Calculated properties

DFT-r2SCAN gives an O atom (bonded to 1 In and 3 Zn; 2.71 Å from the defect) at an O vacancy holding two H (charge 0; as two H on metals; the missing O was bonded to 2 In, 1 Ga and 1 Zn; nearest metals Ga at 1.8 Å, In at 2.2 Å, In at 2.3 Å, Zn at 2.3 Å and In at 3.6 Å) in a-InGaZnO4 model prepared by cooling at 270 K/ps (remark: not checked against measurements; a learned potential made the glass; with the core hole its sign may differ) an initial-state O 1s binding-energy shift (relative to its element's mean in the defect-free film) of 0.78 eV and an initial-state O 1s binding-energy shift (relative to the same atom without the defect) of 0.51 eV.